the reaction Ta(CH3)3Cl2* + AlCl3* → Ta(CH3)3Cl* + AlCl4* on the Al-terminated Al3Ta(110) surface was studied in rev-vdW-DF2 (remark: the barrier may be too low, as DFT didn't follow the whole path), where its TS Ta···Cl distance (bond cleavage) equals 3.30 Å, its TS Cl···Al distance (bond formation) equals 3.00 Å, its magnitude of the TS imaginary frequency with the slab atoms held fixed equals 39 cm-1, its net charge on the adsorbate at the saddle point (Bader partitioning) equals -1.94 e and its ΔZPE‡ (forward) equals -0.02 eV.

the reaction Ta(CH3)2Cl* → Ta(CH3)2* + Cl* on Si-terminated TaSi2(10-12) was studied in rev-vdW-DF2, where its TS Ta···Cl distance (bond cleavage) equals 3.51 Å, its magnitude of the TS imaginary frequency with the slab atoms held fixed equals 95 cm-1, its net charge on the adsorbate at the saddle point (Bader partitioning) equals -0.16 e and its ΔZPE‡ (forward) equals -0.05 eV.

the splitting of surface-bound Ta(HCl)NCl into surface-bound TaNCl and HCl on the nitrogen-terminated (10-11) face of the epsilon phase of TaN was studied in rev-vdW-DF2 (remark: a reactant or product has no intact minimum), where its TS Ta···Cl distance (bond cleavage) equals 3.16 Å, its magnitude of the TS imaginary frequency with the slab atoms held fixed equals 46 cm-1, its net charge on the adsorbate at the saddle point (Bader partitioning) equals -0.26 e and its ΔZPE‡ (forward) equals -0.02 eV.